Task: estimate the r2SCAN+U result for Sr2AgCuF8 [P-1, triclinic].
Answer: field gradient Vzz (Cu) -15.2 ×10²¹ V/m², field gradient's asymmetry (Cu) 0.11, quadrupole coupling size (Cu) 81.0 MHz and highest NQR line (Cu) 40.6 MHz